First-principles data

crystal  system  functional  remark  ⁷¹Ga quadrupolar coupling constant C_Q [MHz]
amorphous InGaZnO4 of low density (5.53 g/cm³)  Ga atom (bonded to 4 O; 4.00 Å from the defect) at interstitial H (charge +1; as a hydroxyl; nearest metals Ga at 2.3 Å, In at 2.8 Å, In at 2.9 Å, In at 3.2 Å and In at 3.3 Å)  HSE06 on r2SCAN geometries  such values missed their lab check; a learned potential made the glass  18.6